Simulation summary

Crystal, Space group, Case, Functional, net spin moment [μB per atom]
CoO2, R-3m, "sheet, 4 layers", DFT (LDA), 0.26